DFT results

Compound  Space group  System  Method  Remark  Result
HfZn2Ge  P4/mmm, No. 123  -  DFT-LDA  -  formation energy per atom -0.4 eV/atom
FeAu3  I4/mmm  -  SevenNet-l3i5 (machine-learned potential)  -  isotropic shear modulus μ (Hill approximation) 28.51 GPa; Young's modulus E in the Hill approximation 80.29 GPa; second-order elastic constant C11 162.0 GPa; second-order elastic constant C12 121.7 GPa; second-order elastic constant C13 146.4 GPa; second-order elastic constant C33 202.9 GPa
ZrS  P4/nmm  +1% biaxial strain in the (001) plane  HSE03  doubtful  average band velocity magnitude at EF 5.398 10⁵ m/s
Ta2Ru2NiCo3  C2/m, No. 12  -  HISS+SOC  -  average volume per atom 13 Å³ per atom